Calculated properties

Q: What does r2SCAN meta-GGA give for ordered Mg₂.₂₅Zn₀.₇₅N₂ [P4/mmm]?
A: The cell volume per atom is 16.1 Å3/atom.

Task: estimate the r2SCAN+rVV10 result for InMoS₂ [R-3m].
Answer: cell volume per atom 20.4 Å3/atom